DFT results

| formula | symmetry | system | functional | result |
|---|---|---|---|---|
| orthorhombic Mo2Ba3As4 | Cmcm | - | r²SCAN | formation energy from the elements -0.9 eV/atom |
| NiSiP2 | I-42d | - | a learned potential, on a structure that the potential relaxed and DFT didn't | volume after relaxation with a machine-learning interatomic potential instead of DFT 16.83 A^3/atom; energy of formation ΔE_f from a machine-learned interatomic potential at the geometry optimized with that potential rather than DFT -0.221 eV/atom; ΔE_MLIP vs. competing phases (MLIP-relaxed, not DFT-relaxed) 140 meV atom⁻¹ |
| monoclinic Zn3AsON3 | Cm | - | r²SCAN | magnetization M 0.0 μB per atom |
| V3As2Se3 | Cm | - | r2SCAN+rVV10 | volume per atom 19 A^3/atom |
| trigonal Cr3TbTe3 | P-3m1 | - | r²SCAN | formation energy from the elements -0.4 eV/atom |
| CuB2O4 | I41/amd | - | r2SCAN+U | maximal altermagnetic spin-splitting energy 0.19 eV; mean altermagnetic band splitting 0.034 eV; energy of the lowest non-altermagnetic order relative to the lowest altermagnetic order 12.5 meV per magnetic atom |
| monoclinic FeHf4C3P2 | P2_1/m | (10-2) facet | r²SCAN | surface energy 1.7 J/m2 |
| monoclinic MoY2N4 | P2_1 | - | r²SCAN | volume per atom 15 A^3/atom |
| trigonal GaZn2Sc | P3 | without spin polarization | r²SCAN | formation energy from the elements -0.4 eV/atom |
| trigonal IrBi2Te5 | P-3m1 | - | r2SCAN+rVV10 | volume per atom 31 A^3/atom |
| orthorhombic Hf4S5 | Pmn2_1 | - | r2SCAN+rVV10 | volume per atom 18 A^3/atom |
| SbBSeS3 | P1 | - | r2SCAN+rVV10 | volume per atom 23 A^3/atom |
| GeRuSiO6 | P-421m | - | r²SCAN | maximum local moment m_max 0.86 Bohr magnetons; μ_0M 0.00 T; abs((N_↑ − N_↓)/(N_↑ + N_↓)) at E_F 0.00 % |
| rhombohedral Mg4Se3S | R3m | - | r2SCAN+rVV10 | G 18 GPa; Young's modulus 48 GPa |
| tetragonal Ba2TeF2 | I4/mmm | (103) facet | r2SCAN+rVV10 | ionization potential 3.4 eV |
| rhombohedral SnInTe | R-3m | - | optB86b-vdW | calculated E_g 0.0 eV |
| tetragonal GeRu2O6 | P-42_1m | without spin polarization | r²SCAN | formation energy from the elements -1.4 eV/atom |
| hexagonal Pd5Te | P6_322 | - | GGA-PBEsol | formation energy from the elements -0.2 eV/atom |
| Y2Te3 | P-4m2 | - | the learned potential PET-MAD, at its own relaxed structure and not DFT's | mean atomic volume of the MLFF-optimized structure 31.88 A^3/atom; MLIP formation energy (MLIP-relaxed structures) -1.665 eV/atom; energy relative to competing phases from a machine-learning potential at its own optimized geometries 54 meV atom⁻¹ |
| orthorhombic Cr2Se2S | Pbcn | - | r2SCAN+rVV10 fit to orders, Monte Carlo | Curie temperature from energy mapping 362 K |
| orthorhombic AlNbZr | Pmm2 | - | r²SCAN | mass density 6.27 g/cm3; formation energy ΔE_cp relative to the most competing phases 38 meV atom⁻¹; E_coh per atom 5.59 eV/atom; total DOS at the Fermi energy 0.79 per eV per atom |
| monoclinic Zr2Sr2N2S3 | C2/m | - | r²SCAN | G 46 GPa; Young's modulus 115 GPa |
| monoclinic Mn2Nb2Si | C2/m | - | r²SCAN | volume per atom 14 A^3/atom |
| orthorhombic RuCaSb2Te6 | Pmn2_1 | - | r²SCAN | magnetization M 0.0 μB per atom |
| monoclinic Sn3MoAs6 | P2_1 | without spin polarization | r2SCAN+rVV10 | mass density 6.94 g/cm3; E_coh per atom 3.55 eV/atom; total DOS at the Fermi energy 0.289 per eV per atom |
| ScVMoO7 | P-1 | - | r2SCAN+rVV10 | formation energy from the elements -2.7 eV/atom |
| hexagonal PbTcNa2 | P-6m2 | - | r²SCAN | formation energy from the elements -0.1 eV/atom |
| MoP2S2 | P-3m1 | - | r2SCAN+rVV10 | bulk modulus K 46 GPa |
| trigonal Co3NiS4 | P-3m1 | - | r2SCAN+rVV10 | magnetization M 0.0 μB per atom |
| MgScNH2 | P3m1 | - | r²SCAN | G 77 GPa; Young's modulus 189 GPa |
| triclinic Mo2Zr2Si | P-1 | - | r²SCAN | volume per atom 18 A^3/atom |
| monoclinic HfFeNiO5 | P2_1/c | - | r2SCAN+U+rVV10 | maximum local moment m_max 3.88 Bohr magnetons; μ_0M 0.14 T; energy of the lowest non-ferromagnetic order relative to the ferromagnetic state -104 meV per magnetic atom |